[HSE06 (relaxed in HSE06)] single F-for-O substitution in amorphous-phase InGaZnO₄, O site, original bond lengths 1.86 Å (Ga), 1.97 Å (Zn), 2.21 Å (In) (remark: a learned potential made the glass; not checked against measurements; one site in one model; includes a lasting rearrangement of the glass): (1+/1-) defect level below the bottom of the conduction band = -0.75 eV
[LAK + defect scattering theory] CaSi₂ (space group R3̄m), point defect Cᵢ (remark: not checked against measurements; a host atom left its site as it relaxed): direction-averaged residual resistivity per atomic percent in the dilute limit = 162 μΩ cm per at.%
[transition-state theory on r2SCAN+rVV10] bare Mo(110), reaction MoCl5 → MoCl4* + Cl* at a full inhibitor layer of butylamine (bound by BuNH2 → C4H10N* + ½ H2; 5.9 per nm²), less one molecule per cell,, 1.54 nm² cell, gas at 10 Pa (remark: not checked against measurements; from a constrained structure, not a true saddle; other bonds change too; the adsorbed precursor is ionized, so this holds only at about one per cell; the rate leaves out the wait in a deeper state, so may be far too fast; the top may be a constrained point on the way into the layer; with estimated vibrations): lg(r_net / s⁻¹) per site, competing pathways excluded, T = 250 °C = 4.1, lg(r_net / s⁻¹) per site, competing pathways excluded, T = 400 °C = 4.1, lg(r_net / s⁻¹) per site, competing pathways excluded, T = 550 °C = 4.0
[r2SCAN+rVV10] phenol adsorbed on Ru(0001), with a full layer of H in fcc hollows, coverage 0.99 × 10¹⁴ cm⁻², molecular state (remark: not checked against measurements): adsorption energy (negative if bound) = -0.70 eV